Calculated properties

crystal, symmetry, system, method, remark, substitutional energy [eV]
CoNbTa, "Fmmm, orthorhombic", "Ir_Co center, 1-in-12 replacement", DFT-HSE06, -, -1.50
S₃Zr, "P2₁/m, monoclinic", "Sn_Zr center, 1-in-8 replacement", r²SCAN+D3(BJ), -, 5.12
Cs2MoOBr5, I4mm, "S substituting for O, 1 in 4", r²SCAN+rVV10, -, 2.16
CaYNi2As2, P-3m1, "La substituting for Ca, 1 in 4", DFT-HSE06, -, -1.08
Ag₂MgSe₄Sn, "I-42m, tetragonal", "Mn_Ag center, 1-in-10 replacement", DFT-r2SCAN, -, -0.70
CsYbCl3, R-3m, "K substituting for Cs, 1 in 7", DFT-HSE06, doubtful: it includes the strain energy of another functional's geometry, 0.46
In₂Pt, "Fm-3m, cubic", "Cr_In center, 1-in-16 replacement", PET-OMat-S (machine-learned potential), -, 1.63
NiSb₂Ti₃Zr₃, "P31m, trigonal", "Ag_Ti center, 1-in-9 replacement", DFT-HSE06, -, 0.72
Pd₅SeSn, "P4/mmm, tetragonal", "Pb_Sn center, 1-in-4 replacement", rev-vdW-DF2, doubtful: it includes the strain energy of another functional's geometry, 0.77
Au₂CaMg₂, "I4/mmm, tetragonal", "In_Mg center, 1-in-10 replacement", DFT (LDA), doubtful: it includes the strain energy of another functional's geometry, 0.18
CdMg₃O₆Zn₂, "Pmm2, orthorhombic", "Hg_Zn center (site 1 of 2), 1-in-8 replacement", r²SCAN+rVV10, doubtful: it includes the strain energy of another functional's geometry, 2.92
Al₄IrNi₂Ru, "R-3m, rhombohedral", "Pt_Ir center, 1-in-4 replacement", r²SCAN-L, doubtful: it includes the strain energy of another functional's geometry, 0.07
AlC₂Hf₄Sb, "P-6m2, hexagonal", "Ge_Sb center, 1-in-4 replacement", PET-OMAD-S (machine-learned potential), -, -0.32
Nb₂O₇Sr₃, "I4/mmm, tetragonal", "Ta_Nb center, 1-in-4 replacement", optB88-vdW, doubtful: it includes the strain energy of another functional's geometry, -0.32
AuI, "Fddd, orthorhombic", "Cl_I center, 1-in-16 replacement", MS0, doubtful: it includes the strain energy of another functional's geometry, -0.05
CsI₆Rb₂Y, "R3, rhombohedral", "Se_I center (site 1 of 2), 1-in-18 replacement", MS-B86bl, doubtful: it includes the strain energy of another functional's geometry, 1.77
CuTi2Sb3, P-4m2, "As substituting for Sb (5-fold site), 1 in 12", PET-MAD-S 1.6 (machine-learned potential), -, -0.49
PtTe2, P-3m1, "B substituting for Pt, 1 in 18", MS-PBEl, doubtful: it includes the strain energy of another functional's geometry, 3.24
tetragonal Ge₃Ru₂, -, "W_Ru center (site 1 of 3), 1-in-16 replacement", DFT-HSE06, doubtful: it includes the strain energy of another functional's geometry, 3.18
Al₅Mo, "R-3c, rhombohedral", "Mg_Mo center, 1-in-8 replacement", r²SCAN+D3(BJ)-ATM+SOC, -, 2.78
scheelite-type BaMoO₄, "I4₁/a, tetragonal", "Si_O center, 1-in-16 replacement", DFT-PBEsol, -, 6.74
CdHg₆Te₇, "Cm, monoclinic", "Br_Te center (site 6 of 7), 1-in-21 replacement", r²SCAN+SOC, doubtful: it includes the strain energy of another functional's geometry, -0.06
TaMo3S4Se4, -, "P substituting for S (site 2 of 4) in a sheet, 1 in 12", r²SCAN+SOC, doubtful: it includes the strain energy of another functional's geometry, 1.83
As₅Ga₄In₂P, "P3m1, trigonal", "Pb_In center (next to 1 As and 3 P), 1-in-8 replacement", DFT (LDA), doubtful: it includes the strain energy of another functional's geometry, 1.44